DFT results

- non-crystalline HfO₂ with 6.7 surface OH groups per square nanometer, reaction O-[C3H9Si]* + HfCp(OMe)3 → O-Hf(C5H5)(OMe)2* + [C3H9Si]OMe (HfCp(OMe)3 = (cyclopentadienyl)trimethoxohafnium) at a full inhibitor layer of (dimethylamino)trimethylsilane (bound by SiMe3(NMe2) + H* → SiC3H9* + C2H7N; 2.5 per nm²), less one molecule per cell,, 1.19 nm² cell: rev-vdW-DF2//r²SCAN+rVV10 (remark: not checked against measurements; one patch of a glass that a learned potential made) energy of the adsorbed products relative to the separated reactants -0.82 eV, reaction energy from the separated reactants to the separated products -0.92 eV